First-principles data

ωB97X-D3(BJ) predicts that gaseous RhMe2⁻ (singlet, anion of: dimethylrhodium) has a Rh-C distance (center to ligand) of 1.980 Å and a C-Rh-C angle of 107 degrees. ωB97X-D3(BJ) gives the transition state of the gas-phase protolysis Rh(CH2CHCH2)3 + (CH3)3CNH2 → Rh((CH3)3CNH)(CH2CHCH2)2 + CH3CHCH2 (singlet path) a Rh-C distance (breaking bond) of 2.36 Å, a Rh-C Mayer bond order (breaking bond) of 0.65, a H-N distance (breaking bond) of 1.45 Å, a H-N Mayer bond order (breaking bond) of 0.28, a Rh-N distance (forming bond) of 2.11 Å and a Rh-N Mayer bond order (forming bond) of 0.50. ωB97X-D3(BJ) gives gaseous Rh(CO)2⁺ (singlet, cation of: dicarbonylrhodium) (remark: a ground state's spin is unsure) a Rh-C distance (center to ligand) of 1.856 Å and a C-Rh-C angle of 86 degrees. ωB97X-D3(BJ) predicts that the transition state of the gas-phase silylation Rh(C2H4)2Cp + SiH4 → Rh(C2H4)2(SiH3) + CpH (step 2 of 2 on the singlet surface) has a Rh-C distance (bond that the reaction breaks) of 2.27 Å, a Rh-C Mayer bond order (bond that the reaction breaks) of 0.80, a H-Si distance (bond that the reaction breaks) of 2.84 Å, a H-Si Mayer bond order (bond that the reaction breaks) of 0.00, a Rh-Si distance (bond that the reaction forms) of 2.24 Å and a Rh-Si Mayer bond order (bond that the reaction forms) of 1.07. ωB97X-D3(BJ) predicts that the transition state of the gas-phase silylation Rh(EtCp)(chd) + SiH4 → Rh(SiH3)(chd) + EtCpH (singlet path, step 2 of 2; EtCpH: 1-ethylcyclopentadiene, chd: 1,3-cyclohexadiene) has a Rh-C distance (bond that the reaction breaks) of 2.18 Å, a Rh-C Mayer bond order (bond that the reaction breaks) of 1.60, a H-Si distance (bond that the reaction breaks) of 2.83 Å, a H-Si Mayer bond order (bond that the reaction breaks) of 0.03, a Rh-Si distance (bond that the reaction forms) of 2.28 Å and a Rh-Si Mayer bond order (bond that the reaction forms) of 0.95. ωB97X-D3(BJ) predicts that the transition structure for gas-phase silyl-group transfer between Rh(CH2CHCH2)3 and SiH4 to form Rh(CH2CHCH2)2(SiH3) and CH3CHCH2 (singlet pathway) has a Rh-C distance (breaking bond) of 2.19 Å, a Rh-C Mayer bond order (breaking bond) of 1.51, a H-Si distance (breaking bond) of 2.21 Å, a H-Si Mayer bond order (breaking bond) of 0.18, a Rh-Si distance (forming bond) of 2.33 Å and a Rh-Si Mayer bond order (forming bond) of 0.77. ωB97X-D3(BJ) predicts that the gas-phase protolysis Rh(C2H4)2Cp + N2H4 → Rh(NH2NH)(C2H4)2 + CpH has a Rh-C distance (reacting bond in the first reactant) of 2.20 Å, a Rh-C Mayer bond order (reacting bond in the first reactant) of 1.83, a Hirshfeld charge on the Rh in the first reactant of 0.37 e, a H-N distance (reacting bond in the second reactant) of 1.02 Å and a H-N Mayer bond order (reacting bond in the second reactant) of 0.99.